DFT results

Crystal, Case, Theory, Remark, Result
pyridine adsorbed on a free monolayer of WS2, "undissociated, 0.72 molecules/nm²", r2SCAN+rVV10, -, deformation energy of the surface 0.00 eV; deformation energy of the adsorbate 0.00 eV; interaction energy of the deformed adsorbate and surface -0.47 eV; nonlocal dispersion term of the adsorption energy -0.33 eV
gas-phase dissociative ionization e⁻ + SiCl(NMe2)2 → SiCl(NMe2) + NMe2⁺ + 2 e⁻, -, ωB97M-V//ωB97X-D3(BJ), "not checked against measurements; a ground state's spin is unsure; the ion is taken intact, though it has a lower isomer", thermochemical threshold energy at 0 K 10.61 eV
a-Si3N4 surface bearing 4.3 NH2 groups and 4.3 NH groups per nm², "reaction N-H* + RuCpEt(CO)2 → N-Ru(C5H5)(CO)2* + C2H6 (RuCpEt(CO)2 = dicarbonyl(cyclopentadienyl)(ethyl)ruthenium), A = 1.16 nm², P = 10 Pa", transition-state theory on optB88-vdW//r2SCAN+rVV10, r2SCAN+rVV10 missed its lab check on sticking probabilities; its edge-sharing tetrahedra may be unusually reactive; one patch of a glass that a learned potential made; the slab has a lower form; with estimated vibrations, "log10 of the net rate per site in s⁻¹, ignoring competing reactions (150 °C) -16.6; log10 of the net rate per site in s⁻¹, ignoring competing reactions (250 °C) -13.9; log10 of the net rate per site in s⁻¹, ignoring competing reactions (350 °C) -12.1; log10 of the net rate per site in s⁻¹, ignoring competing reactions (450 °C) -10.8"
"magnesium- and zirconium-codoped wurtzite AlN, with 4.17% and 4.17% of cation sites occupied, respectively", "stress-free, Al44Mg2Zr2N48 SQS supercell, one configuration, monodomain", r2SCAN meta-GGA, the same calculation in r2SCAN+rVV10 missed its lab check, "piezoelectric constant d33 6.6 pm/V; piezoelectric constant d31 -2.6 pm/V; piezoelectric constant d15 -2.7 pm/V; piezoelectric constant d33,f of a clamped film (along c) 4.89 pm/V"
two-atom system of uncharged Y and Au in free space, "lowest state identified, negative values mean the gold end is negative", scalar-relativistic r2SCAN, -, dipole moment (0.8 Å apart) -5.67 D; dipole moment (0.9 Å apart) -5.58 D; dipole moment (1 Å apart) -5.89 D; dipole moment (1.1 Å apart) -6.31 D; dipole moment (1.2 Å apart) -6.70 D; dipole moment (1.3 Å apart) -7.00 D
interstitial H near the interface of nitrided SiO2 on 4H-SiC(11-20), "1.5 Å into the amorphous SiO2 from interface 2, bonded to 1 N at charge +1, bonded to 1 Si at charge -1, Fermi level at the VBM of 4H-SiC, against H2 molecules", HISS, one site in one model; its depth differs with its charge; not checked against measurements, formation energy (charge +1) -1.76 eV
sinoite (Si2N2O), "vacancy-aluminum pair (Vac_N–Al_Si), charge +1, spin 1/2, about C1 symmetry, nucleus: O with 2 Si at 1.59 to 1.67 Å, 3.65 Å from the atom with the most spin", r2SCAN on HSE06 geometries, this charge is never the stable one; not fully relaxed, quadrupole coupling eQVzz/h of ¹⁷O -5.42 MHz; net spin on the atom (in its Voronoi cell) 0.036 electrons
perovskite SrTiO3 with 1 Ca for Sr in 8 formula units, "stress-free, space group P1, pseudocubic axes a ≤ b ≤ c", PBEsol on r2SCAN+rVV10 geometries, this method missed its lab check, optical permittivity along a 6.20; optical permittivity along b 6.20; optical permittivity along c 6.33